Simulation summary

| Compound | Space group | System | Functional | Remark | Result |
|---|---|---|---|---|---|
| 4Hb-TaS2 | P63/mmc | Al substituting for Ta (site 1 of 2), 1 in 12 | DFT (LDA) | - | density of states within about 0.4 eV of the Fermi level 0.499 states/eV per atom |
| rhombohedral Ti<sub>4</sub>Co<sub>7</sub>Ge<sub>3</sub>Si<sub>3</sub> | R3m | nickel substituting for cobalt (NiCo) (12-fold site), 1 in 14 | DFT-HSE06 | doubtful: the cells may differ in a second way, such as a distortion that only some of them made, so their differences needn't come from the stated change | density of states within about 0.4 eV of the Fermi level 0.471 states/eV per atom |
| tetragonal GdPd<sub>2</sub>O<sub>4</sub> | I4<sub>1</sub>/a | - | DFT-PBEsol | - | density of states within about 0.4 eV of the Fermi level 0.498 states/eV per atom; spin polarisation near the Fermi level 7.09 %; largest spin moment on one atom 6.861 μB |
| tetragonal Fe<sub>7</sub>Ga | I4/mmm | - | DFT-r2SCAN | - | density of states within about 0.4 eV of the Fermi level 0.558 states/eV per atom; spin polarisation near the Fermi level -41.50 %; largest spin moment on one atom 2.707 μB |
| trigonal MgLaNi<sub>2</sub>Ga<sub>2</sub> | P-3m1 | neutral magnesium monovacancy (VMg), 24-atom cell | DFT-HSE06 | - | density of states within about 0.4 eV of the Fermi level 0.499 states/eV per atom |
| D024 TiPd<sub>3</sub> | - | sodium substituting for titanium (NaTi) (site 2 of 2), 1 in 12 | DFT-r2SCAN | doubtful: the average over energy may be far from the value at the Fermi level itself, and can even change the other way | density of states within about 0.4 eV of the Fermi level 0.301 states/eV per atom |
| D022 TaPd<sub>3</sub> | I4/mmm | - | DFT-r2SCAN | - | density of states within about 0.4 eV of the Fermi level 0.370 states/eV per atom |
| BaPbTa2O6 | Cmmm | N substituting for O (6-fold site), 1 in 18 | vdW-DF2 | - | density of states within about 0.4 eV of the Fermi level 0.363 states/eV per atom |
| trigonal Zr<sub>3</sub>Co<sub>2</sub>In<sub>3</sub> | P31m | neutral indium self-interstitial (In<sub>i</sub>), 24-atom cell | DFT-PBEsol | - | density of states within about 0.4 eV of the Fermi level 0.666 states/eV per atom |
| orthorhombic HfZr<sub>6</sub>C<sub>2</sub>N<sub>5</sub> | Imm2 | boron substituting for nitrogen (BN) (site 4 of 5), 1 in 10 | DFT-r2SCAN | - | density of states within about 0.4 eV of the Fermi level 0.260 states/eV per atom |
| orthorhombic SnGe<sub>13</sub> | Imm2 | - | DFT (LDA) | - | density of states within about 0.4 eV of the Fermi level 0.037 states/eV per atom |
| orthorhombic TiNi<sub>2</sub>Cu | Pmmn | - | r2SCAN+SOC | - | density of states within about 0.4 eV of the Fermi level 0.532 states/eV per atom |
| L12 Pt<sub>3</sub>Sn | - | gold substituting for platinum (AuPt), 3.7% Au | DFT-PBEsol | - | density of states within about 0.4 eV of the Fermi level 0.306 states/eV per atom |
| orthorhombic LiIrSn<sub>4</sub> | Fmmm | gold substituting for lithium (AuLi), 1 in 4 | SOGGA | - | density of states within about 0.4 eV of the Fermi level 0.277 states/eV per atom |
| monoclinic Sn<sub>6</sub>GeSi<sub>5</sub> | Pm | antimony substituting for tin (SbSn) (site 3 of 6), 1 in 12 | SCAN+rVV10 | - | density of states within about 0.4 eV of the Fermi level 0.212 states/eV per atom |
| orthorhombic Ba<sub>2</sub>AgO<sub>3</sub> | Immm | carbon substituting for oxygen (CO) (next to 2 Ag), 1 in 15 | DFT-HSE06 | doubtful: the cell isn't fully relaxed | density of states within about 0.4 eV of the Fermi level 0.121 states/eV per atom |
| cubic ZrTi<sub>3</sub>N | Pm-3m | neutral titanium-on-zirconium antisite defect (TiZr), 35-atom cell | HSEsol | - | density of states within about 0.4 eV of the Fermi level 0.739 states/eV per atom |
| hexagonal Nb<sub>2</sub>PtGa<sub>3</sub> | P6<sub>3</sub>/mmc | - | DFT-r2SCAN | - | density of states within about 0.4 eV of the Fermi level 0.350 states/eV per atom |
| Ba3ScTa2O9 | P-3m1 | neutral Ba-on-Ta antisite, 30-atom cell | DFT-PBEsol | - | density of states within about 0.4 eV of the Fermi level 0.217 states/eV per atom |
| ScSb | P63/mmc | neutral Ar interstitial, 32-atom cell | DFT-r2SCAN | - | density of states within about 0.4 eV of the Fermi level 0.199 states/eV per atom |
| tetragonal LaIrCoSi<sub>2</sub> | I-4m2 | - | DFT-r2SCAN | - | density of states within about 0.4 eV of the Fermi level 0.485 states/eV per atom |
| hexagonal Hf<sub>6</sub>CrPb<sub>2</sub> | P-62m | - | DFT-r2SCAN | - | density of states within about 0.4 eV of the Fermi level 0.760 states/eV per atom |
| cubic YScAgIn | F-43m | neutral indium-on-silver antisite defect (InAg), 32-atom cell | DFT-PBEsol | - | density of states within about 0.4 eV of the Fermi level 0.849 states/eV per atom |
| monoclinic InGa<sub>3</sub>N<sub>2</sub>Sb<sub>2</sub> | C2 | tin substituting for antimony (SnSb), 25% Sn | SOGGA11 | - | density of states within about 0.4 eV of the Fermi level 0.236 states/eV per atom |